{"formula": "NbV₄C₄", "sg": "I4/m", "xc": "r2SCAN", "mean atomic volume [Å3/atom]": 10.3}